Task: estimate the PET-OMAD-S (machine-learned potential) result for Zr$_3$CP (Cmcm).
Answer: formation energy -1.16 eV per atom

In the lab, BaC2 (I4/mmm) shows a density of 3.9 g/cm³ (X-ray density).
Q: What does GGA-PBEsol give for barium carbide (C2/m)?
A: The density ρ is 3.938 g/cm³, the mean nearest-neighbour distance is 1.820 Å, the unit-cell parameter a is 6.691 Å, the unit-cell edge length b is 6.006 Å, the c is 4.352 Å and the conventional unit-cell parameter β is 128.9 degrees.

Q: What does HISS give for Pb$_2$SiC (R3m) (at 1 gigapascals)?
A: The computed electronic band gap is 0.00 eV.

Q: What does r²SCAN+D3(BJ) give for Ag2HgSiSSe3 (Cm) (remark: doubtful: it includes the strain energy of another functional's geometry)?
A: The formation energy is -0.33 eV per atom.

Q: What does HLE17 give for K$_2$GeI$_4$ (I4/mmm)?
A: The effective mass of electrons is 0.19 m₀.

Q: What does DFT-LDA give for CoRhAs$_2$ (P-3m1)?
A: The density of states within about 0.2 eV of the Fermi energy is 0.648 states/eV per atom and the average Fermi velocity is 4.988 10⁵ m/s.

Q: What does HSE06 hybrid DFT give for Cr2Pd3Pt3 (Fmmm) (spins ferromagnetic)?
A: The computed electronic band gap is 0.00 eV.

Q: What does r2SCAN meta-GGA give for TaW$_4$MoAs$_6$ (P3m1) (-1.6% [0001] uniaxial strain)?
A: The unit-cell parameter a is 3.083 Å, the c is 25.88 Å, the density ρ is 11.40 g/cm³, the mean nearest-neighbour distance is 2.504 Å, the minimum first-shell distance around W is 2.497 Å and the maximum first-shell bond length around tungsten is 2.522 Å.